DFT results

| compound | symmetry | method | formation energy [eV per atom] |
|---|---|---|---|
| V4AuC2Sb | P-6m2, hexagonal | DFT (r2SCAN) | -0.4 |